## Sr₄Mg₃Al (space group P4/mmm), neutral V_Mg center (14-fold site), supercell of 32 atoms
r²SCAN results
density of states within about 0.4 eV of the Fermi level: 0.765 states/eV per atom

## ordered Ge₀.₂₅Si₀.₇₅ (space group P31m), neutral V_Ge center (site 1 of 2), supercell of 72 atoms
GGA-PBEsol results
remark: doubtful
net spin moment of the cell: 0.250 μB
largest spin moment on one atom: 0.044 μB

## PtCu₅Zn₆ (space group Immm), (001) face, slab thickness = 11.5 Å
GGA-PBEsol results
surface energy: 1.57 J/m²

## Hf₄NbN₄ (space group I4/m), neutral V_Hf center, 36-atom cell, μi = μi(pure element)
HSE results
remark: doubtful: it includes the strain energy of another functional's geometry
defect formation energy: 3.44 eV

## LaAgSb₂ (space group P4/nmm), neutral V_Sb center (4-fold site), 32-atom cell, μi = μi(pure element)
GGA-PBEsol results
defect formation energy: 2.07 eV

## W3Mo2S7Se3 (space group Cm), sheet, 2 layers
vdW-DF3-opt2 results
remark: doubtful
electron affinity: 3.97 eV

## MoCo3Si5 (space group P3m1)
GGA-PBEsol results
volume: 13.0 Å³ per atom

## layered perovskite Sr₂RuO₄ (space group I4/mmm), Cl_O center (next to 2 Ru), x_Cl = 5%
HISS results
remark: doubtful: the cell isn't fully relaxed
density of states within about 0.4 eV of the Fermi level: 0.086 states/eV per atom

## Ni₃In₇ (space group Im-3m), neutral V_In center (7-fold site), 40-atom cell, Ni-rich growth conditions
BEEF-vdW results
remark: doubtful: it includes the strain energy of another functional's geometry
defect formation energy: 0.52 eV

## Sr₃Pt₄Zn₄ (space group Immm), neutral Zn_Pt center (3-fold site), supercell of 33 atoms
r2SCAN+SOC results
density of states within about 0.4 eV of the Fermi level: 0.360 states/eV per atom

## PtSeTe (space group C2/m), (010) face, slab thickness = 4.0 Å
GGA-PBEsol results
surface energy: 0.66 J/m²

## SrCa₅O₆ (space group C2/m), (010) face, slab thickness = 15.4 Å
GGA-PBEsol results
ionization potential: 3.71 eV

## MnCo₂Fe₃ (space group P-3m1)
DFT-LDA results
net moment: 1.89 μB per atom

## Y2Fe3Al (space group R-3m), neutral Fe-on-Al antisite, 24-atom cell
HSE results
remark: doubtful
net spin moment of the cell: 30.08 μB

## TaW₃S₂Se₆ (space group P-6m2), Sb_Se center (site 1 of 3), 1 out of 18
r2SCAN+D3(BJ) results
density of states within about 0.4 eV of the Fermi level: 0.198 states/eV per atom

## MgIrO₄ (space group P2₁/c), (001) face, slab thickness = 5.0 Å
GGA-PBEsol results
density of states within about 0.2 eV of the Fermi level: 0.904 states/eV per atom

## Mo₈Cr (space group I4/mmm), (100) face, slab thickness = 9.3 Å
HSE results
density of states within about 0.2 eV of the Fermi level: 0.641 states/eV per atom

## CaCuAs (space group I41md), neutral Cu-on-As antisite, 30-atom cell
r²SCAN results
mean outward shift of the defect site's first shell of neighbours: 0.028 Å
largest shift of a host atom: 0.096 Å

## LaScCuNi₃ (space group P3m1)
BEEF-vdW results
energy of formation: -0.33 eV per atom

## BaLaSiGe (space group Cmc2₁)
GGA-PBEsol results
energy of formation: -0.70 eV per atom

## SrCaGaSi (space group Amm2), Sc_Ca center, 1 out of 7
r²SCAN results
density of states within about 0.4 eV of the Fermi level: 0.351 states/eV per atom

## BaTaRuAs2 (space group I-4m2), Ge substituting for As, 1 in 10
r²SCAN results
density of states within about 0.4 eV of the Fermi level: 0.458 states/eV per atom

## Ti₂PdSi₂ (space group P4/mbm), neutral Si_Pd center, 30-atom cell, μi = μi(pure element)
GGA-PBEsol results
defect formation energy: 1.64 eV

## RbYbO₂ (space group R-3m), F_O center, 1 out of 14
r²SCAN results
remark: doubtful
substitution energy: -2.27 eV

## SrTaF₇ (space group P2₁/m), (010) face, slab thickness = 3.6 Å
MS-PBEl results
remark: doubtful: it includes the strain energy of another functional's geometry
surface energy: 0.24 J/m²

## Ti₅RuAlC₃ (space group R3m)
r²SCAN results
lattice constant a: 3.040 Å
lattice constant c: 47.30 Å

## TiNb₃C₂N₂ (space group I4/mmm)
GGA-PBEsol results
volume: 10.5 Å³ per atom

## ordered CoIn₀.₂Al₀.₈ (space group P4/mmm), (110) face, slab thickness = 6.0 Å
r²SCAN results
density of states within about 0.2 eV of the Fermi level: 0.820 states/eV per atom

## CdZn4O5 (space group I-4)
MACE-MPA-0 (machine-learned potential) results
energy of formation: -1.47 eV per atom

## Zr₃RhGa₅ (space group P-62m), (10-10) face, slab thickness = 17.2 Å
HISS results
density of states within about 0.2 eV of the Fermi level: 0.222 states/eV per atom

## Mn2Rh3Si (space group Cmmm)
HSE results
theoretical band gap: 0.00 eV

## Ag₃Cu₂ (space group R-3m), neutral V_Ag center (next to 9 Ag and 3 Cu), 35-atom cell, Ag-rich growth conditions
r2SCAN+rVV10 results
defect formation energy: 0.93 eV